formula	case	method	remark	stable charge across the gap of 4H-SiC [e]
C dangling bond (backed by three Si, a C adatom over a second-layer C) with added F near the interface of nitrided SiO2 on the polar faces of 4H-SiC	interface 1, 4H-SiC(0001) (Si face) against nitrided a-SiO2, site 0.4 Å into the SiO2	hybrid DFT (HSE06)	one site in one model; shallow levels aren't counted; a lower structure may be missing	0.00